First-principles data

Within PET-OMat-S (machine-learned potential), NiCuAl2 (P4/mmm) is found to have a K0 of 137 GPa.

half-Heusler TiRhSb (F-43m) was studied in PBEsol, where its K0 equals 158 GPa.

AlBP2 (R3m) (under biaxial strain of -1% in the (11-20) plane) was studied in PBEsol, where its K0 equals 115 GPa.

Sc3BTl (Pm-3m) was studied in PET-OMAD-S (machine-learned potential), where its K0 equals 74 GPa.